Simulation summary

LDA run on rhombohedral Al₄B₃P₃As₄ (#160), point defect P_As× (site 4 of 4), supercell size: 56 atoms finished: calculated maximum gap around the Fermi energy = 0.477 eV, calculated gap between the highest occupied and lowest unoccupied levels = 0.477 eV
revM06 run on monoclinic Ge₇S₃Se₂Te₂ (#8) (remark: doubtful) finished: calculated maximum gap around the Fermi energy = 1.890 eV, calculated gap between the highest occupied and lowest unoccupied levels = 1.890 eV